Calculated properties

1. NiCuZnAl (space group P4mm), (110) surface, 6.1 Å film: LDA (remark: doubtful: it includes the strain energy of another functional's geometry) surface energy 1.7 J/m²
2. Zn3S2Se (space group Cmc21), In substituting for Zn (site 3 of 3), 16.7% In: HSE06 (remark: doubtful: the moment doesn't fit the electron count, so bands are partly filled on this k-mesh) calculated widest gap near the Fermi level 1.407 eV, calculated gap between filled and empty levels 0.000 eV, net spin moment of the cell 0.748 μB, largest spin moment on one atom 0.231 μB
3. Nb2VAu2 (space group I4/mmm), Ti substituting for V, 1 in 5: r2SCAN+rVV10 substitution energy 0.0 eV
4. Mo<sub>3</sub>Ta (space group Fm-3m, No. 225), (110) surface plane, 13.4 Å film: r2SCAN+SOC work function 4.5 eV
5. Cu<sub>2</sub>MgP<sub>2</sub>O<sub>8</sub> (space group P1, No. 1): HSE06 (remark: doubtful) calculated widest gap near the Fermi level 3.667 eV
6. CuLaCaTe<sub>3</sub> (space group P2<sub>1</sub>/m, No. 11), (001) surface plane, 9.6 Å film: r²SCAN surface energy 0.3 J/m²
7. Sn<sub>2</sub>Ru<sub>3</sub>S<sub>2</sub> (space group R-3m, No. 166), neutral antisite Sn on the Ru sublattice, 28-atom cell, from the pure elements: optB88-vdW (remark: doubtful: it includes the strain energy of another functional's geometry) defect formation energy 1.8 eV
8. Bi<sub>2</sub>Au<sub>3</sub>Mg<sub>8</sub> (space group Cmmm, No. 65), (010) surface plane, 21.9 Å film: HSE06 calculated band gap 0.0 eV